Computed values

With HSE06, we obtain for CuSnF6 (P-1) (-1.5% [010] uniaxial strain) an a of 5.225 Å, a unit-cell parameter b of 5.291 Å, a lattice constant c of 5.447 Å, a density of 4.328 g/cm³, an average distance from each atom to its closest neighbor of 1.935 Å and a distance from copper to the closest atom in its first coordination shell of 1.934 Å. With PBEsol, we obtain for CGe9Si2 (P3m1) a B_0 of 79 GPa.